cobalt nickel silicide (CoNiSi4) (Imma), Co_Ni[0] center (site 1 of 2), 24-atom supercell, elemental reference states | PET-OMat-S (machine-learned potential) | defect formation energy: -0.20 eV
Pt-Li-Pd compound Pt6LiPd3 (Pm) | DFT-PBEsol | average volume per atom: 14.5 Å^3/atom
palladium nickel gallium arsenide (PdNiGaAs) (Pmn21), (100) facet, 3.5-Å-thick slab | DFT-PBEsol | surface formation energy: 1.20 J/m2
Sn2SiGeO8 (Pm) | SevenNet-0 (machine-learned potential) | compression modulus: 212 GPa